formula	system	method	remark	Bader charge on Ne [e]	maximum atomic displacement of the glass [Å]	distortion energy of the glass matrix [eV]
amorphous-phase HfAl2O5	one Ne atom, at one cell's lowest site, centred 2.3 Å from the nearest atom of the undisturbed glass, closest contact Ne to O 2.46 Å, at rest	r2SCAN+rVV10	a learned potential made the glass	-0.05	0.16	0.10
amorphous-phase GeSe2	one Ne atom, at one cell's lowest site, centred 3.45 Å from the nearest atom of the undisturbed glass, closest contact Ne to Se 3.50 Å, at rest	r2SCAN+rVV10	a learned potential made the glass	-0.03	0.06	0.00
amorphous-phase ZrSiO4	one Ne atom, at one cell's lowest site, centred 2.48 Å from the nearest atom of the undisturbed glass, closest contact Ne to O 2.60 Å, at rest	r2SCAN+rVV10	a learned potential made the glass	-0.02	0.12	0.02